First-principles data

With LDA, we obtain for Ge₃Si₇ in Cm, #8 ((100) biaxial strain, ε = +1%) an effective mass of electrons of 0.26 m₀.